First-principles data

| Compound | Space group | Method | Remark | Energy of mixing from AsSCl and AsSeCl in the P21/m structure [meV/atom] |
|---|---|---|---|---|
| monoclinic As$_2$SeSCl$_2$ | Pm | r2SCAN+D3(BJ) | doubtful: the cell and its end members may not have kept one structure | 2.656 |